## Bi2NiBa [Cmcm]
GGA-PBEsol results
length of lattice vector a: 4.906 Å
b-axis lattice constant: 18.32 Å
lattice constant c: 4.969 Å
crystallographic density D_x: 9.130 g/cc
average distance from each atom to its closest neighbor: 2.854 Å

## Au3Pt3Mn2 [Pmmm]
MACE-MPA-0 (machine-learned potential) results
lowest optical phonon frequency at Γ (imaginary shown as negative): 57.05 cm-1